Calculated properties

| compound | symmetry | case | theory | remark | me* [m0] |
|---|---|---|---|---|---|
| ZrCoAs | F-43m | - | WC | - | 2.34 |
| Al1 B2 Sb3 | #44 | - | r2SCAN | - | 0.30 |
| C1 Pb1 Se1 Sn1 | #160 | - | LDA | - | 0.32 |
| ZrTi2O6 | C2 | +1.5% biaxial strain in the (100) plane, other dimensions held | LDA | - | 1.12 |
| Al1 Ga1 O3 | #161 | under uniaxial strain of +2.4% in the [0001] direction | PBEsol | - | 0.32 |
| Li2TaNbSe6 | R3 | - | PBEsol | - | 0.63 |
| Al1 Ga1 N2 | #156 | - | LAK | - | 0.26 |
| Hf1 O6 Pb2 Ti1 | #123 | pressure: 8 GPa | LDA+U | doubtful | 0.77 |